Si27C18O45H54 model of organosilicate glass (SiCOH) with a methyl-to-silicon ratio of 2:3, reaction Si-CH3 + NH3 → Si-NH2 + CH4 of one molecule with one Si-CH3 bond, unreacted molecule beside one 1.83 Å bond chosen for a low-energy saddle point, where the attacked Si has 3 O and 1 C neighbours and the leaving C has 3 H and 1 Si, its other bonds lying at 110°, 110° and 112° to this one | r2SCAN+rVV10 (remark: the glass is a bond-switching model) | distance of the departing carbon atom from the attacked silicon atom 1.88 Å | Si(attacked)–N(molecule) distance 2.16 Å | interatomic distance between the reacting molecule's N and the migrating H 1.02 Å | leaving C–transferred H separation 2.68 Å
carbon-doped oxide (SiCOH) with one CH3 for every three Si (amorphous Si30C10O55H30 model), reaction Si-CH3 + H2 → Si-H + CH4 of one molecule with one Si-CH3 bond, reactant complex at a single typical site: bond length 1.83 Å, Si under attack with 3 O and 1 C neighbors, departing C with 3 H and 1 Si neighbors at 110°, 111° and 112° to the bond | r2SCAN+rVV10 (remark: the glass is a bond-switching model) | distance of the departing carbon atom from the attacked silicon atom 1.83 Å | r(Si_attacked–H_mol) for the molecule's attacking atom 3.15 Å | d(H_attacking–H_transferred) 0.74 Å | leaving C–transferred H separation 3.11 Å
a-SiCN:H with 39 at.% H (modeled as Si36N22C28H54), reaction Si-CH3 + HCl → Si-Cl + CH4 of one molecule with one Si-CH3 bond, at one 1.87 Å bond picked as typical, with the attacked Si bonded to 4 C, and the leaving C to 3 H and 1 Si at angles of 111°, 111° and 112° to the bond, with the molecule beside it, before it reacts | r2SCAN+rVV10 (remark: the glass is a bond-switching model) | distance of the departing carbon atom from the attacked silicon atom 1.87 Å | Si(attacked)–Cl(molecule) distance 5.62 Å | interatomic distance between the reacting molecule's Cl and the migrating H 1.37 Å | leaving C–transferred H separation 5.55 Å
a-SiOC (9 at.% C, H-free, Si42C10O64 supercell), reaction Si-C + H2O → Si-OH + H-C of one molecule with one Si-C bond, at one 1.89 Å bond picked as typical, with the attacked Si bonded to 3 O and 1 C, and the leaving C to 4 Si at angles of 107°, 114° and 117° to the bond, in the product | r2SCAN+rVV10 (remark: the glass is a bond-switching model) | distance of the departing carbon atom from the attacked silicon atom 3.12 Å | Si(attacked)–O(molecule) distance 1.64 Å | interatomic distance between the reacting molecule's O and the migrating H 2.06 Å | leaving C–transferred H separation 1.07 Å